{"formula": "Ag3AuSe2", "sg": "R32", "xc": "r²SCAN", "electron effective mass [m_0]": 0.20}
{"formula": "C10H13Cl3N4Ni", "sg": "Cc, #9", "xc": "r2SCAN+rVV10", "electron effective mass [m_0]": 31.00}
{"formula": "Na4HF3", "sg": "Pm-3m, #221", "xc": "r²SCAN", "electron effective mass [m_0]": 0.84}
{"formula": "KAgNiCl6", "sg": "P312, #149", "xc": "r2SCAN+U+rVV10", "electron effective mass [m_0]": 12.00}
{"formula": "TeO3", "sg": "Pna21, #33", "xc": "r²SCAN", "electron effective mass [m_0]": 0.41}
{"formula": "K2Ti2Se5", "sg": "C2/c, #15", "xc": "r2SCAN+rVV10", "electron effective mass [m_0]": 1.60}
{"formula": "AgBiMnCl6", "sg": "P-31c, #163", "xc": "r2SCAN+U+rVV10", "electron effective mass [m_0]": 1.10}
{"formula": "RaBeSiO4", "sg": "Cm", "xc": "r²SCAN", "electron effective mass [m_0]": 0.44}
{"formula": "YMo2SbO9", "sg": "C2/c, #15", "xc": "r²SCAN", "electron effective mass [m_0]": 2.70}
{"formula": "α-LiBO2", "xc": "r²SCAN", "electron effective mass [m_0]": 0.63}
{"formula": "C4H16Cl2N8NiS4", "sg": "I4, #79", "xc": "r2SCAN+rVV10", "electron effective mass [m_0]": 43.00}
{"formula": "In2TeO6", "sg": "Pnnm, #58", "xc": "r²SCAN", "electron effective mass [m_0]": 0.31}
{"formula": "Pb6SeS5", "sg": "C2/m, #12", "xc": "r2SCAN+rVV10", "electron effective mass [m_0]": 0.19}
{"formula": "Sr2CdZrS5", "sg": "Cmc21, #36", "xc": "r²SCAN", "electron effective mass [m_0]": 0.67}
{"formula": "columbite CuNb2O6", "xc": "r²SCAN", "electron effective mass [m_0]": 6.30}
{"formula": "Rb2YInCl6", "sg": "P21/c, #14", "xc": "r2SCAN+rVV10", "electron effective mass [m_0]": 1.10}